r²SCAN gives CrVO4-type InPO4 an effective mass of electrons along the crystallographic c axis of 0.38 mₑ, an electron m* (∥ b) of 0.39 mₑ and an effective mass of electrons along the crystallographic a axis of 0.40 mₑ. r2SCAN+rVV10 gives CsScCl4 in Pbcn an effective mass of electrons along the crystallographic c axis of 23 mₑ and an effective mass of electrons along the crystallographic a axis of 31 mₑ. r2SCAN+U predicts that Fe2V2O7 in C2/m has an electron effective mass at 8° from [10−1] of 2.5 mₑ, an electron m* (∥ b) of 6.7 mₑ and an electron effective mass at 7° from [101] of 7.3 mₑ. r²SCAN gives sillimanite-type LiZn(SO4)F an electron m* (∥ b) of 0.41 mₑ, an effective mass of electrons along the crystallographic a axis of 0.61 mₑ and an effective mass of electrons along the crystallographic c axis of 0.65 mₑ.